formula  space group  functional  result
Cs2SnGe3O9  P63/m  r²SCAN  hydrostatic pressure coefficient of the energy gap 91.2 meV/GPa; computed slope of E_g versus the natural logarithm of volume -6.58 eV; computed a_V (lowest direct gap) -6.67 eV; K 72.2 GPa
IrPSe  Pca21  r²SCAN  hydrostatic pressure coefficient of the energy gap -4.7 meV/GPa; computed slope of E_g versus the natural logarithm of volume 0.86 eV; computed a_V (lowest direct gap) -2.45 eV; K 182 GPa
Sr2ZnTeO6  C2/m  r²SCAN  hydrostatic pressure coefficient of the energy gap 51.9 meV/GPa; computed slope of E_g versus the natural logarithm of volume -7.31 eV; computed a_V (lowest direct gap) -7.26 eV; K 141 GPa
K2PdBr4Cl2  C2/m  r2SCAN+rVV10  hydrostatic pressure coefficient of the energy gap -43.1 meV/GPa; computed slope of E_g versus the natural logarithm of volume 0.85 eV; computed a_V (lowest direct gap) 1.10 eV; K 19.8 GPa
BiGaCr2S6  P21/m  r²SCAN  hydrostatic pressure coefficient of the energy gap 24.2 meV/GPa; computed slope of E_g versus the natural logarithm of volume -1.21 eV; computed a_V (lowest direct gap) -2.20 eV; logarithmic derivative of the magnetic moment with respect to volume 0.24; K 49.8 GPa
Ag3AlF6  C2/m  r²SCAN  hydrostatic pressure coefficient of the energy gap -26.9 meV/GPa; computed slope of E_g versus the natural logarithm of volume 1.67 eV; computed a_V (lowest direct gap) 1.46 eV; K 62.4 GPa
BaYb2O4  Pnma  r²SCAN  hydrostatic pressure coefficient of the energy gap 1.7 meV/GPa; computed slope of E_g versus the natural logarithm of volume -0.22 eV; computed a_V (lowest direct gap) -0.31 eV; logarithmic derivative of the magnetic moment with respect to volume 0.02; K 129 GPa
Na2TiSi4O11·2H2O  P4212  r²SCAN  hydrostatic pressure coefficient of the energy gap 34.0 meV/GPa; computed slope of E_g versus the natural logarithm of volume -1.65 eV; computed a_V (lowest direct gap) -1.67 eV; K 48.6 GPa
Ba3Fe2O5Br2  I213  r2SCAN+U  hydrostatic pressure coefficient of the energy gap 8.3 meV/GPa; computed slope of E_g versus the natural logarithm of volume -0.56 eV; computed a_V (lowest direct gap) -0.59 eV; logarithmic derivative of the magnetic moment with respect to volume 0.14; K 67.6 GPa
ordered Hf0.5Ti0.5FeIrGa  P-4m2  r²SCAN  hydrostatic pressure coefficient of the energy gap 1.2 meV/GPa; computed slope of E_g versus the natural logarithm of volume -0.27 eV; computed a_V (lowest direct gap) -0.29 eV; K 224 GPa
Ca4GdO(BO3)3  Cm  r²SCAN  hydrostatic pressure coefficient of the energy gap 58.3 meV/GPa; computed slope of E_g versus the natural logarithm of volume -6.28 eV; computed a_V (lowest direct gap) -6.19 eV; logarithmic derivative of the magnetic moment with respect to volume 0.02; K 108 GPa
LaMoBO6  P21/c  r²SCAN  hydrostatic pressure coefficient of the energy gap -21.4 meV/GPa; computed slope of E_g versus the natural logarithm of volume 2.17 eV; computed a_V (lowest direct gap) 1.95 eV; K 101 GPa